Simulation summary

r2SCAN+D4 predicts that Si₂Se (space group Cmcm, #63) has a rigidity modulus of 26 GPa and an E-modulus of 63 GPa.